Computed values

Task: estimate the HSE result for Ca_Hf–Zr_Hf in baddeleyite-type HfO2 (charge -1, spin 1/2, about C1 symmetry, nucleus: Hf with 7 O at 2.04 to 2.24 Å, 3.2 Å from the atom with the most spin) (remark: this charge is never the stable one; the isotropic part lacks core polarization).
Answer: ¹⁷⁷Hf Fermi contact hyperfine interaction -5.66 MHz and dipolar ¹⁷⁷Hf hyperfine coupling constant T (A∥ = a_iso + 2T) -0.22 MHz